Simulation summary

Formula  Symmetry  Case  Method  Result
In5As2Sb3  C2/m, #12  neutral V(In) (site 3 of 3), 30-atom cell, from the pure elements  r²SCAN  defect formation enthalpy ΔHf 0.7 eV
Mo7Ag  P4/mmm, #123  neutral Ag(Mo) (site 3 of 3), 32-atom cell  HSE12  D(E) averaged from about 0.4 eV below to about 0.4 eV above EF 0.580 states/eV per atom
Ta2W3S8Se2  Cm, #8  atomically thin sheet, 1 layer  rVV10  valence band maximum below the vacuum level 5.8 eV
MgZnHf4O10  Amm2, #38  -  MACE-MPA-0 (machine-learned potential)  bulk modulus 134 GPa
PbCl2-type SnCl2  -  Bi(Sn), 12.5% Bi  r2SCAN+rVV10  lattice constant a 7.887 Å; b-axis lattice constant 4.441 Å; lattice parameter c 9.236 Å; mean dopant–neighbour distance over the 7 closest atoms 3.142 Å; ΔV_atom/V_atom 3.454 %
orthorhombic SiAs2  -  atomically thin sheet, 1 layer  evGW0@r2SCAN  calculated minimum vertical band gap 2.750 eV
Pd2Zn5  -  slab model of the (100) surface, about 13 Å thick, with Hg for the outermost Zn  PBEsol  ⟨dNN⟩ 2.579 Å; out-of-plane distance between the outermost atoms 13.13 Å; distance from a substituent to the closest unsubstituted atom of the slab 2.653 Å
Pd2Ge3  Pnma, #62  -  r2SCAN+SOC  D(E) averaged from about 0.4 eV below to about 0.4 eV above EF 0.235 states/eV per atom
MnNiZn6  P4/mmm, #123  -  PBEsol  D(E) averaged from about 0.4 eV below to about 0.4 eV above EF 0.395 states/eV per atom; spin polarisation of the electronic states near the Fermi level -10.59 %; highest spin moment of any atom 2.935 μB
Ti2NbMo5  I4/mmm, #139  Zr(Nb), 1 in 4  mBEEF  D(E) averaged from about 0.4 eV below to about 0.4 eV above EF 0.989 states/eV per atom
CdIn2O4  I4_1/amd, #141  Pt(In), 1 in 8  r²SCAN  lattice constant a 6.506 Å; lattice parameter c 9.180 Å; mean dopant–neighbour distance over the 6 closest atoms 2.059 Å; ΔV_atom/V_atom -0.235 %
MgY6Ru5(001)  Immm, #71  7.2 Å film  PBEsol  surface energy σ 1.7 J/m²
L10 PtMn  -  Ir(Pt), 1 in 16  HSE12s  total magnetization of the cell 0.000 μB
B2 IrAl  Pm-3m, #221  Mo(Ir), 6.25% Mo  HSE06  D(E) averaged from about 0.4 eV below to about 0.4 eV above EF 0.144 states/eV per atom
Cr2NiB2  Immm, #71  Pt(Ni), 1 in 7  PBEsol  ΔE_sub 1.3 eV
W3GeSi5  I4mm, #107  -  PET-MAD-S 1.6 (machine-learned potential)  enthalpy of formation -0.2 eV/atom